DFT results

Task: estimate the hybrid DFT (HSE06) result for CoCrTeO6 in P-31c.
Answer: calculated E_g 0.92 eV

Task: estimate the hybrid DFT (HSE06) result for YMnFeO5 in Pbam.
Answer: calculated E_g 2.41 eV

Task: estimate the r2SCAN shifted to the HSE06 gap result for AgZn3F8 in Cm.
Answer: static refractive index n(0) 1.62, ε_inf 2.63, refractive index at 589 nm 1.73, optical anisotropy Δn in the long-wavelength limit 0.197, optical birefringence at 589 nm 0.340 and lowest photon energy with direct absorption coefficient α_dir ≥ 1 μm⁻¹ 2.55 eV

Q: What does r2SCAN+rVV10 shifted to the HSE06 gap give for LuTeCl in Pmmn?
A: The static refractive index n(0) is 2.39, the ε_inf is 5.71, the refractive index at 589 nm is 2.60, the optical anisotropy Δn in the long-wavelength limit is 0.387, the optical birefringence at 589 nm is 0.567 and the lowest photon energy with direct absorption coefficient α_dir ≥ 1 μm⁻¹ is 2.88 eV.